DFT results

Compound & Symmetry & Theory & Result \\
\hline
tetragonal NbNiIrGa & I-4m2 & r2SCAN & avg. Bader vol. (Nb) 12.5 Å3; avg. Bader vol. (Ni) 12.1 Å3; avg. Bader vol. (Ir) 20.0 Å3; avg. Bader vol. (Ga) 12.3 Å3 \\
La6RhAl2 & P-62m & r2SCAN & avg. Bader vol. (La) 28.7 Å3; avg. Bader vol. (Rh) 28.8 Å3; avg. Bader vol. (Al) 35.0 Å3 \\
monoclinic CuSb(PO4)2 & P2_1/m & r2SCAN & avg. Bader vol. (Cu) 10.5 Å3; avg. Bader vol. (Sb) 12.8 Å3; avg. Bader vol. (P) 2.9 Å3; avg. Bader vol. (O) 14.8 Å3 \\
orthorhombic Zr3Cu4Ge4 & Immm & r2SCAN & avg. Bader vol. (Zr) 14.7 Å3; avg. Bader vol. (Cu) 13.3 Å3; avg. Bader vol. (Ge) 18.9 Å3 \\